We ran PBEsol on TlPaO4 in P4/nbm (remark: without LO-TO splitting) and found that its top zone-centre optical mode is 613 cm-1.